- AlGa7As8 (F-43m, cubic), Mo-on-Ga substitution (Mo_Ga), ordered alloy, Wyckoff position 4a, coordinated by 4 As at an average distance of 2.46 Å: r2SCAN (remark: the spin is unsure) number of unpaired electrons in the +1 charge state 2, number of unpaired electrons in the -1 charge state 0.0, m_loc(Mo), q = +1, PAW-sphere projection 1.69 Bohr magnetons
- cubic lanthanum sesquioxide (Ia-3, cubic), P-on-La substitution (P_La), at the 8a Wyckoff position with 6 O nearest neighbours, average distance 2.45 Å: DD-RSH-CAM (remark: r2SCAN misplaces the host's 4f levels; the host's gap may be too wide) (2+/0) transition level above the valence band 4.44 eV, (2+/0) transition level below the conduction band 1.77 eV
- o-hafnium(IV) oxide (Pca21, orthorhombic), interstitial O (O_i), spin-polarized, total moment 0 μB at charge state +2 and 1 μB at charge state +1, not the lowest-energy structure but a metastable one at charge state +2: r2SCAN (remark: one charge is never the lowest (negative U); one charge would lose its carrier to a band; such energies were too low in their lab check) vertical emission energy for recombination of a conduction band electron with the defect in charge state +2 1.93 eV, vertical optical ionization energy, hole to the valence band, initial charge state +2 3.01 eV
- hydroxylated α-cristobalite SiO2(101) (single silanols, 4.9 OH/nm²), surface O atom (bonded to H and Si, and to Zr of the adsorbate; donating an H bond to O; 0.1 Å above the adsorbate-free surface's top heavy atom) beside the adsorbed product of the step O-Zr(NMe2)3* + O3 → O-Zr(NMe2)2(NMeCH2-OOOH)* (earlier: Zr(NMe2)4 binds at O-H and loses NMe2 as HNMe2), adsorbate coverage of 0.61 per nm²: r²SCAN on r²SCAN+rVV10 geometries (remark: the product may have lower forms) net Bader charge of the oxygen atom in the ground state -1.49 e, O Bader charge (core-hole state, incl. hole charge) -0.91 e
- 4H-SiC (P63mc), Cl on C's site next to P on Si's site, 4H polytype, charge 0, Cs symmetry, local vibrational mode: the highest of 3, mostly of atoms other than the defect's P, in a phonon gap: PBEsol at r²SCAN's lattice (remark: its lab check passed, but had no case like this) harm. freq. 666 1/cm
- wurtzite AlN (P63mc), Zn on Al's site next to a vacancy of N, charge -1, spin 1/2, about Cs symmetry, nucleus: Al with 3 N at 1.88 to 1.91 Å, with the most spin: HSE06 (remark: the isotropic part lacks core polarization) isotropic ²⁷Al HFCC 298 MHz, ²⁷Al dipolar hyperfine coupling b (A∥ = a_iso + 2b) 19.0 MHz
- dissociation of adsorbed Hf(NH3)Cl2 into adsorbed Hf(NH3)Cl and Cl on the Hf/N-terminated HfN(100) surface: r²SCAN+rVV10//rev-vdW-DF2 (remark: this method puts whole depositions too far uphill) ΔEr (each adsorbed species calculated separately) 0.73 eV
- chlorine-passivated Si0.5Ge0.5(100)-2×1 surface with a single Cl bonded to every dimer atom, etch step (*Si)SiCl3 → *SiCl + SiCl2(g) (SiCl2 leaving; once the site has reacted with 2 Cl2), at the Si whose 2.06 Å and 2.46 Å bonds rupture, initially bound to Cl at 2.05, 2.05 and 2.06 Å and to Si at 2.46 Å, lateral cell area 1.22 nm²: rev-vdW-DF2//r²SCAN+rVV10 (remark: r2SCAN+rVV10 missed its lab check on desorption; includes the strain of a crowded layer; may include the relief of strain in an etched pit; one random arrangement of the alloy) reaction energy to separated products 0.92 eV, desorption energy of the gas-phase product 0.38 eV
- SiH4(ads) on Ir(211) with an initial acetylacetonate coverage of 1.6 per nm², 1.82 nm² cell, acac: acetylacetonate: rev-vdW-DF2 (remark: this method missed its lab check on clean surfaces; the layer rearranges into a lower form than its reference; it may split as it lands; the search may have missed a lower arrangement of the layer) chemisorption or physisorption energy (negative if bound) -0.23 eV
- a-Si3N4 with NH2 and NH (reconstructed) + 1.7 HF nm⁻², recoil ejection of Si(NH2)2 from the surface, single trajectory, recoil energy 13.83 eV, whole Si(NH2)2 group kicked along the outward surface normal, 2 Si–N bonds to the surface, group's Si atom 1.98 Å below the topmost atom, 1.16 nm² cell, 0 K: r²SCAN molecular dynamics (remark: a learned potential made the glass) vertical displacement of Si(NH2)2 at 8.11 fs 0.520 Å, vertical displacement of Si(NH2)2 at 16.86 fs 1.01 Å, vertical displacement of Si(NH2)2 at 28.86 fs 1.51 Å, vertical displacement of Si(NH2)2 at 48.36 fs 2.02 Å, vertical displacement of Si(NH2)2 at 78.3 fs 2.50 Å, vertical displacement of Si(NH2)2 at 114.73 fs 3.01 Å
- thermal ALD of Ni on Ni(111) from NiCl2, then HCHO, doses: 10 Pa for 2 s then 100 Pa for 10 s, with 5 s purges: a mean-field microkinetic model on r²SCAN+rVV10//rev-vdW-DF2 (worse than guessing on published processes) (remark: this model missed its lab check; growth may be false or begin too cold, as the functionals may put it too far downhill; saturation is unsure, as dense layers rebuild the surface; self-limited growth, with solid C favoured) net per-cycle Ni growth at 400 °C 3.7 atoms/nm²
- adsorbed Ag monomer on Ta(110) stretched biaxially by 1.5%: transition-state theory on PBEsol with r²SCAN+rVV10's prefactor (remark: not checked against measurements) k_hop per path along the easiest direction (T = 25 °C) 7.1e+06 s⁻¹, k_hop per path along the easiest direction (T = 100 °C) 7.7e+07 s⁻¹, k_hop per path along the easiest direction (T = 250 °C) 1.2e+09 s⁻¹, k_hop per path along the easiest direction (T = 400 °C) 5.2e+09 s⁻¹
- elemental silicon (Si) (Fd-3m, cubic), Cd substituting for Si at the 30° Shockley partial, Burgers vector 1/6⟨112⟩, line along ⟨110⟩, glide plane (111), core structure: glide set, with its core atoms paired along the line, one defect per 15.4 Å of line: HSE06 on r²SCAN geometries (remark: not checked against measurements) most stable charge state at the dislocation core with the Fermi level at mid-gap 0.00 e, equilibrium charge state q in the bulk for EF = E_VBM + Eg/2 -1 e, charge transition level ε(0/-1) at the dislocation core, relative to the bulk VBM 0.79 eV, charge transition level ε(+1/0) in the bulk, relative to the VBM 0.20 eV, charge transition level ε(0/-1) in the bulk, relative to the VBM 0.47 eV, charge transition level ε(-1/-2) in the bulk, relative to the VBM 0.83 eV
- bare Rh(111), band of the antisymmetric deformation of CH3 bonded to C (mixed with the umbrella of CH3 bonded to C; the lower in wavenumber of 2 such; one mode per cell) at the reacting site before the step Et* + H* → C2H6 (earlier: C2H6 dissociates at a bond to H), 1.0 nm² cell: r²SCAN+rVV10 (remark: such values missed their lab check in r2SCAN+rVV10) harm. freq. 1377 1/cm
- In-Ga-Zn oxide (amorphous, 2:3:1 metal atomic ratio), Ga atom (bonded to 4 O; 3.42 Å from the defect) at interstitial H (charge -1; as a hydroxyl; nearest metals Ga at 2.5 Å, In at 2.6 Å, In at 2.7 Å, In at 3.0 Å and In at 3.2 Å): r2SCAN (remark: such values missed their lab check; a learned potential made the glass; it may ionize in a larger cell; metals trap two of the electrons, and in HSE06 such forms are almost never as stable as charge +1) gallium-71 quadrupolar coupling C_Q 14.8 MHz, quadrupolar asymmetry parameter ηQ 0.77
- carbon (C) (Fd-3m, cubic), lithium interstitial at the 90° Shockley partial, Burgers vector 1/6⟨112⟩, line along ⟨110⟩, glide plane (111), core structure: glide set, with the double-period reconstruction, one defect per 10.1 Å of line: r2SCAN nearest-neighbor distance of Li at the dislocation core, charge state +1 1.78 Å, Loewdin partial charge of the lithium atom at the dislocation core, for overall defect charge +1 0.82 e, core-centre distance of the minimum-energy site, charge +1 1.1 Å, percentage excess in Voronoi volume, in the pristine core, at its preferred site in charge state +1 5.6 %
- fluorinated wurtzite ZnO(0001), with 5.6 bridging F per nm², surface Zn atom (bonded to 3 O and F; 1.2 Å below the adsorbate-free surface's top heavy atom; one of 4 alike) beside reacted acetic acid (split into C2H3O2 (on Zn) and H (on F)), coverage 0.92 per nm²: r²SCAN ΔSCF on r²SCAN+rVV10 geometries (remark: its lab check passed, but had no case like this; the slab has an unscreened polarization field; other products may be lower) Zn 2p3/2 core-level shift from the substrate line (final-state part only) 0.39 eV
- a-In-Ga-O (cation ratio In:Ga = 1:5), O atom (bonded to 1 In and 2 Ga; 2.91 Å from the defect) at an O vacancy (charge +2; the missing O was bonded to 1 In and 2 Ga; nearest metals Ga at 2.1 Å, In at 2.3 Å, Ga at 3.1 Å, Ga at 3.5 Å and In at 3.6 Å): r2SCAN (remark: such values missed their lab check; a learned potential made the glass) ¹⁷O C_Q 4.43 MHz, quadrupolar asymmetry parameter ηQ 0.52
- splitting of chemisorbed NH3 into adsorbed NH2 and a hydrogen adatom on Si-terminated Mo5Si3(110): optB88-vdW//rev-vdW-DF2 (remark: the same calculation in rev-vdW-DF2 missed its lab check) energy barrier for the surface reaction from the adsorbed initial state 0.92 eV, apparent activation energy relative to the gas-phase reactant 0.00 eV
- aqueous cleavage of the Si-N bond of SiCl(OH)2-NHSiH3 (a cluster model of nitride with leftover Cl) by F⁻, 3 additional explicit water molecules, 1 M etchant, associative mechanism: ωB97M-V/SMD//B3LYP-D4 (remark: this method missed its lab check) Gibbs free energy of the product complex relative to the separated reactants at 25 °C -35.0 kJ mol⁻¹
- gaseous Rh(Me-amd), name: (N,N'-dimethylacetamidinato)rhodium: G0W0@ωB97X-D3(BJ)//ωB97X-D3(BJ) (remark: not checked against measurements; a ground state's spin is unsure) binding energy of the occupied level numbered 1 from the HOMO, degenerate sets counted once 6.5 eV, binding energy of the occupied level numbered 2 from the HOMO, degenerate sets counted once 6.6 eV, binding energy of the occupied level numbered 3 from the HOMO, degenerate sets counted once 6.9 eV, binding energy of the occupied level numbered 4 from the HOMO, degenerate sets counted once 7.8 eV, binding energy of the occupied level numbered 5 from the HOMO, degenerate sets counted once 8.1 eV, binding energy of the occupied level numbered 6 from the HOMO, degenerate sets counted once 8.5 eV
- clean MgO(100), C atom (bonded to 2 H, C and Ga; one of 3 alike) of intact adsorbed GaEt3, adsorbate coverage of 0.71 per nm²: r²SCAN ΔSCF on r²SCAN+rVV10 geometries (remark: its lab check passed, but had no case like this) C 1s BE (vs. E_vac of the adsorbate-free surface, one-point calibration to experiment) 287.99 eV
- a-Ga-Zn-O (cation ratio Ga:Zn = 5:1), O atom (bonded to 3 Ga; 3.74 Å from the defect) at interstitial H (charge -1; as H on metal; nearest metals Ga at 1.7 Å, Zn at 1.7 Å, Ga at 3.0 Å, Ga at 3.1 Å and Ga at 3.2 Å): r2SCAN (remark: such values missed their lab check; a learned potential made the glass; usually not the lowest form at this charge; includes a lasting rearrangement of the glass) ¹⁷O C_Q 5.13 MHz, quadrupolar asymmetry parameter ηQ 0.44
- nickel monosilicide (NiSi) (Pnma, orthorhombic), K diffusion via vacancies, Si sublattice, paired with V_Si, lattice parameters b < a < c: r2SCAN Bader charge on K at the saddle point 0.59 e, transition-state potassium magnetic moment 0 Bohr magnetons, relaxation volume at the saddle point 10.4 Å³, d_min(K-Ni) at the TS 2.55 Å, d_min(K-Si) at the TS 2.82 Å